Calculated properties

Calculations on tetragonal silver copper thallium sulfide (AgCuTl2S4) (space group I-4, #82) with DFT (PBEsol) (remark: doubtful) yield a c44 of 27.16 GPa, an isotropic Poisson ratio (VRH) of 0.367, an aggregate compressional wave velocity V_P of 3.700 km s⁻¹, a v_t (polycrystal) of 1.698 km s⁻¹ and a Debye temperature derived from elastic moduli of 199.4 K.
With DFT (PBEsol), we obtain for rhombohedral bismuth scandium oxide (BiScO3) (space group R3m, #160) (same cell size and shape as BiFeO3) a calculated minimum direct band gap of 2.704 eV.
Calculations on tetragonal intermetallic Cu6InSn (space group P4/mmm, #123) with MACE-MPA-0 (machine-learned potential) yield a B_0 of 111 GPa.
With BLYP, we obtain for hexagonal indium arsenide (InAs) (space group P63/mmc, #194) a formation energy of 0.0 eV/atom. In experiments on InAs (F-43m), the formation enthalpy is -0.304 eV/atom (298 K).
With DFT (r2SCAN), we obtain for tetragonal lithium silver oxide (LiAgO) (space group I4/mmm, #139) (I4/mmm symmetry prior to optimization) a relative energy E_rel (reference: R3m structure) of -232.0 meV atom⁻¹.
Calculations on a freestanding sheet of WSSe (biaxially strained in plane by -0.5%) with HSE06@PBE yield a calculated minimum direct band gap of 2.259 eV.
With DFT (PBEsol), we obtain for hexagonal ordered W0.5Mo0.5N (space group P-6m2, #187) (under biaxial strain of -2.4% in the (0001) plane) a calculated band-gap energy of 0.0 eV.
With PET-MAD-S 1.6 (machine-learned potential), we obtain for alpha-Ti (space group P63/mmc) (+1.6% biaxial strain in the (0001) plane) a strain energy per atom of 5.699 meV atom⁻¹ and an average of the two in-plane principal stresses (tension taken as positive) of 3.244 GPa.
With DFT (PBEsol), we obtain for γ-Nb4N3 (space group I4/mmm) (-2.4% biaxial strain in the (001) plane) a DOS near E_F (about ±0.2 eV) of 0.389 states/eV per atom, a strain energy per atom of 33.72 meV atom⁻¹ and an average of the two in-plane principal stresses (tension taken as positive) of -20.28 GPa.
Calculations on trigonal vanadium tungsten nitride (V3W4N7) (space group P3m1, #156) ([0001] axis strained uniaxially by -1.6%) with DFT (r2SCAN) yield an atomic volume of 9 Å³ per atom.
With DFT (r2SCAN), we obtain for orthorhombic barium manganese iron oxide (BaMnFeO4) (space group Cmc21, #36) a magnetic moment of 0.0 μB/atom.
With DFT (PBEsol), we obtain for cubic In (space group Im-3m, #229) a DOS near E_F (about ±0.4 eV) of 0.455 states/eV per atom.
Calculations on monoclinic Hf3CN2 (space group C2/m, #12) with DFT (r2SCAN) yield a DOS near E_F (about ±0.4 eV) of 0.234 states/eV per atom.
Calculations on cubic PbTiO3 (space group Pm-3m) (at 2.5 GPa) with DFT (PBEsol) yield an a-axis length of 3.902 angstrom, a density of 8.473 g/cm3, a mean NN distance of 2.112 angstrom, a min. Pb–1NN distance of 2.759 angstrom, a maximum first-shell Pb–neighbour separation r_max of 2.759 angstrom and a volume strain ε_V of -1.252 %. In experiments on PbTiO3 (P4mm) at ambient pressure, the density is 7.9 g/cm³ (single crystal). In experiments on PbTiO3 (cubic perovskite, Pm-3m) at ambient pressure, a = 3.96 Å.
With PET-OMat-S (machine-learned potential), we obtain for monoclinic In2Sb2S3Te3 (space group Cm, #8) an atomic volume of 31 Å³ per atom.
Calculations on LuGa3 (space group Pm-3m) with WC yield a DOS near E_F (about ±0.2 eV) of 0.378 states/eV per atom and an average Fermi velocity of 7.937 10⁵ m/s.